First-principles data

We ran TASK on a Ga vacancy near the SiO₂/GaN interface, polar faces (3.3 Å inside GaN from its Ga-polar (0001) interface with SiO₂ (interface 1), bonded to 4 N) (remark: one site in one model; one charge is only metastable; a broken-symmetry spin state; the same calculation in HSE06 missed its lab check) and found that its thermodynamic charge-state transition energy (+1/0) from the valence band top of GaN is -0.09 eV. When an N vacancy with 2 H atoms added near the interface between Si₃N₄ and the polar faces of GaN (5.1 Å into amorphous Si₃N₄ from interface 1 (Ga face, (0001), of GaN)) is calculated with HSE06 (remark: one site in one model; the passivant doesn't stay bonded at the defect; includes a wider rearrangement of the stack; this method missed its lab check), the thermodynamic charge-state transition energy (+3/+2) from the valence band top of GaN is 1.32 eV and the thermodynamic charge-state transition energy (+2/+1) from the valence band top of GaN is 1.86 eV.